{"compound": "In3AlZn4Rh4Ir4", "space_group": "P-43m", "method": "MACE-MPA-0 (machine-learned potential)", "E_mix (ref. IrRhZnAl and IrRhZnIn, both P-43m) [meV per atom]": 33.07, "Hill-averaged Poisson ratio": 0.322, "v_L (polycrystal) [km/s]": 4.586, "transverse sound velocity v_t of the polycrystalline aggregate [km/s]": 2.350, "Debye temperature from elastic constants [K]": 317.1}